compound	system	method	50% thermal conductivity accumulation frequency at 100 nm grain size [cm⁻¹]	90% thermal conductivity accumulation frequency at 100 nm grain size [cm⁻¹]
M′-TaSmO4	for T = 300 K	DFT (r2SCAN)	85	348